Computed values

formula, symmetry, case, functional, remark, result
K2TlVSe4, I-42m, +2% uniaxial strain along [001], HSE06 hybrid DFT, -, average strain perpendicular to the loading direction -0.278 %
InPO4, I41/amd, -, HSE03, -, "theoretical direct gap E_g,dir 4.866 eV"
GaB4P4Sb, I-4, -, GGA-PBEsol, -, theoretical E_g 0.93 eV
ordered LiBeP0.5As0.5, P4mm, -, GGA-PBEsol, -, CBM effective mass 0.31 m_e
V2Ni, Fmmm, -1% equibiaxial strain in (010), MEAM (force field), doubtful: it relaxed to a cell whose proportions differ from the given one's by over 8%; without LO-TO splitting, highest phonon wavenumber at q = 0 (without LO–TO splitting) 344 cm^-1
Pb3CdSnS5, R3m, uniaxial [0001] strain of -0.5%, GGA-PBEsol, -, "theoretical direct gap E_g,dir 0.196 eV"
Al3PAs2, Imm2, -, r2SCAN meta-GGA, doubtful, CBM effective mass 0.32 m_e
Cd2MgZn3S6, P1, -, GGA-PBEsol, -, ε(0) 8.9
TaPt3, Pm-3m, -, GGA-PBEsol, -, min. optical phonon freq. at Γ (imag. as negative) 104.1 cm^-1
Sr2RuBO6, Fm-3m, -, r2SCAN meta-GGA, not the ground state, atomic volume 10.4 Å³ per atom
La2Mn2O3Se2, I4/mmm, -, GGA-PBEsol, -, formation energy -2.15 eV atom⁻¹
ZrPdAuAl, Imm2, -, AM05, -, electronic density of states near the Fermi level (within about 0.4 eV) 0.461 states/eV per atom
ordered ZrSe1.5Te0.5, P-6m2, -, r2SCAN+rVV10, without LO-TO splitting, highest phonon wavenumber at q = 0 (without LO–TO splitting) 256 cm^-1
TlSe-type In0.5Ga0.5Te, -, +2% equibiaxial strain in (110), HSE06 hybrid DFT, -, atomic volume 31.5 Å³ per atom
SiGeN2O, P1, -, r2SCAN+D3(BJ)-ATM, -, theoretical E_g 4.18 eV
ordered FrCs1.5Na0.5H3, Cm, -, HISS, -, CBM effective mass 0.45 m_e
Ni2AuSn2, P3m1, -, GGA-PBEsol, -, formation energy -0.25 eV atom⁻¹
AgInSiS4, I-4, fixed AgInSiSe4 cell, r2SCAN meta-GGA, -, avg. NN distance r_NN 2.284 angstrom; first-shell ⟨d⟩ at the S site 2.160 angstrom
Cs3ClBr2, P-3m1, -, GGA-PBEsol, -, formation energy -1.94 eV atom⁻¹
ordered InP0.5As0.5, P3m1, fixed In2PSb cell, r2SCAN meta-GGA, without LO-TO splitting, highest phonon wavenumber at q = 0 (without LO–TO splitting) 284 cm^-1
YScIn2N4, Cm, -, r2SCAN meta-GGA, -, atomic volume 12.9 Å³ per atom
ordered Mg0.5Cd0.25Zn0.25O, P-4m2, +3% equibiaxial strain in (001), MACE-MPA-0 (machine-learned potential), -, total energy per atom referenced to zero strain 6.038 meV per atom; mean in-plane stress (negative in compression) 2.312 GPa
La2RuZn3, R-3m, -, r2SCAN meta-GGA, -, ρ_0λ along c 14.06 10⁻¹⁶ Ω m²
InGa5NPAs4, Pmm2, -, r2SCAN meta-GGA, doubtful: the gap is so narrow that the bands may be inverted, hole eff. mass (directional harmonic avg.) 0.082 m_e
ordered Si0.5Sn0.5, Pmm2, -, PET-MAD-S 1.6 (machine-learned potential), -, atomic volume 27.2 Å³ per atom
Fr2MoOI5, I4mm, -1.5% uniaxial strain along [110], PBEsol+U, not the ground state, largest local magnetic moment (spin contribution) 1.048 μB
NaCa2AsO, P4/mmm, -, mBEEF, -, theoretical E_g 1.49 eV
YSbS3, P21/m, -, GGA-PBEsol, doubtful, ε_∞ (isotropic average) 11.18; n_∞ (orientational average) 3.344
ordered CdS0.2Te0.8, R3m, -, r2SCAN meta-GGA, -, crystallographic density D_x 5.532 g cm⁻³; avg. NN distance r_NN 2.748 angstrom; cell parameter a 4.542 angstrom; Cd-site bond length averaged over the 4 nearest neighbours 2.785 angstrom
HfNiCuIn, F-43m, -, HSEsol, without LO-TO splitting, highest phonon wavenumber at q = 0 (without LO–TO splitting) 185 cm^-1
ordered Cd0.5Hg0.5Se0.25S0.5Te0.25, Pm, -, TPSSh, -, theoretical E_g 0.49 eV
MgZn3S2Te2, C2, -, GGA-PBEsol, -, compression modulus 57 GPa